RuIrCo (Imm2) by DFT-PBE -> volume 13.0 Å³/atom
HfZr$_{4}$C$_{2}$O$_{3}$ (R-3m, No. 166) by DFT-PBE -> density 8.118 g/cm³, mean distance to the nearest neighbour 2.276 Å, lattice constant a 3.298 Å, lattice constant c 40.10 Å, mean distance from the O site to its 6 nearest neighbours 2.363 Å